Q: What does HSE06 give for Cs2PbHgF6 (space group Fm-3m, No. 225)?
A: The computed band gap is 3.50 eV.

Q: What does HSE06 give for beta-K3AlF6 (space group I4/m)?
A: The computed band gap is 8.92 eV.

Q: What does HSE06 give for Eu(CH3ON)2(HCO2)3 (space group C2, No. 5)?
A: The computed band gap is 3.16 eV.

Task: estimate the HSE06 result for Fr2K4Zn2O5 (space group C2/m).
Answer: computed band gap 2.86 eV

Q: What does GW (G0W0@r2SCAN) give for YF3 (yttrium fluoride) (space group Pm-3m, No. 221)?
A: The computed band gap is 11.67 eV.

Task: estimate the HSE06 result for L21 Ru2TaGa.
Answer: computed band gap 0.33 eV

Q: What does HSE06 give for Bi2AmO4Br (space group P4/mmm, No. 123)?
A: The computed band gap is 1.33 eV.

Q: What does HSE06 give for NaSH (sodium hydrosulfide) (space group P2_1/m, No. 11)?
A: The computed band gap is 4.42 eV.

Task: estimate the HSE06 result for Tm5As2O10Cl (space group C2/m, No. 12) (remark: 4f levels left out).
Answer: computed band gap 4.12 eV

Task: estimate the HSE06 result for Li2PbCeBr8 (space group P-1, No. 2).
Answer: computed band gap 1.81 eV

Q: What does HSE06 give for Nb5Te8 (space group C2/m, No. 12)?
A: The computed band gap is 0.00 eV.

Q: What does HSE06 give for As10Te3 (space group R-3m, No. 166)?
A: The computed band gap is 0.00 eV.